First-principles data

When the Ca-Ge pair (Ca(Y)–Ge(Y)) in bixbyite Y2O3 (charge +1, spin 1/2, on the Y site with 6 O at a mean 2.28 Å and the Y site with 6 O at a mean 2.28 Å, about C1 symmetry, nucleus: Y with 6 O at 2.20 to 2.46 Å, 2.23 Å from the atom with the most spin) is calculated with DD-PBE0 on HSE06 geometries (remark: the isotropic part lacks core polarization), the A_iso(⁸⁹Y) is 8.60 MHz and the anisotropic ⁸⁹Y hyperfine parameter b (A∥ = a + 2b) is 0.15 MHz.